DFT results

Calculations on TiAu3Zn2 [#123] with DFT-LDA yield a density of states within about 0.2 eV of the Fermi energy of 0.697 states/eV per atom and a maximum spin magnetic moment on a single atom of 0.001 μB.
With GGA-PBEsol, we obtain for Ca8BiSbTe4Br2 [#21] (remark: doubtful) an average electron effective mass of 0.27 m0.
With r2SCAN+SOC, we obtain for BaGaP2O8 [#147] a density of states within about 0.4 eV of the Fermi energy of 0.649 states/eV per atom.
Calculations on a neutral W monovacancy in MgZn2WO6 [#146] (40-site supercell) with RS-DDH (remark: doubtful) yield a calculated widest band gap in the vicinity of the Fermi level of 2.232 eV.
With SevenNet-0 (machine-learned potential), we obtain for P at the S position (site 3 of 5) in Hf4NbS10 [#12] (1 in every 30 substituted) (remark: doubtful: it includes the strain energy of another functional's geometry) a ΔE_sub of 1.43 eV.
Calculations on Mg at the Ni position in nickel monosilicide (NiSi) [#59] (1 in every 16 substituted) with MACE-MPA-0 (machine-learned potential) (remark: doubtful: it relaxed to a cell whose proportions differ from the given one's by over 8%) yield a ΔE_sub of 2.11 eV.
Calculations on the (10-11) facet of Co3Al4 [#166] (t_film = 3.4 Å) with r²SCAN yield a workfunction of 4.07 eV.
Calculations on Ba2HfZrSn4O14 [#5] with HSE yield an enthalpy of formation of -2.37 eV per atom.
With HSE, we obtain for the (010) facet of ordered Cs0.2Rb0.8F [#12] (t_film = 4.0 Å) an ionization energy of 6.85 eV.
With HSE, we obtain for Ta at the vanadium position in a sheet of HfZrVS6 (1 in every 4 substituted) a calculated widest band gap in the vicinity of the Fermi level of 0.928 eV, a calculated E_gap (HOMO-LUMO) of 0.928 eV, a total spin magnetic moment of the cell of 4 μB and a maximum spin magnetic moment on a single atom of 1.716 μB.
With PET-MAD-S 1.6 (machine-learned potential), we obtain for MgLaAgIn [#216] a bulk modulus of 54 GPa.
With r2SCAN+rVV10, we obtain for MoRh2Co [#139] a density of states within about 0.2 eV of the Fermi energy of 0.563 states/eV per atom, a ⟨vF⟩ of 4.701 10⁵ m/s, a degree of spin polarisation around EF of -10.61 % and a maximum spin magnetic moment on a single atom of 1.866 μB.
With HSE, we obtain for substitutional Hf in 2H-silver (1 in every 36 substituted) (remark: doubtful: it includes the strain energy of another functional's geometry) a ΔE_sub of 0.61 eV.
Calculations on an ultrathin sheet of Sn4GeS4Se6 [#8] (layer count 2) with DFT-LDA yield an average electron effective mass of 0.33 m0.
Calculations on the (111) surface of Co [Fm-3m] (10.0 Å film) with DFT-LDA yield a magnetization M of 1.63 μB per atom.
Calculations on the (001) facet of La2GaTe [#63] (t_film = 17.4 Å) with SevenNet-l3i5 (machine-learned potential) yield a surface energy of 0.53 J/m².